First-principles data

tetragonal Mg3Pt12Sn (P4/mmm, no. 123) was studied in r²SCAN, where its unscreened plasma energy of the conduction electrons equals 4.39 eV, its smallest principal Drude plasma energy ħω_p equals 3.47 eV, its energy of the lowest-lying plasmon equals 19.59 eV, its −ε1/ε2 at 633 nm equals 0.14, its solar energy absorption of an opaque layer equals 35 % and its luminous transmittance T_lum for a 10 nm thin film equals 15 %.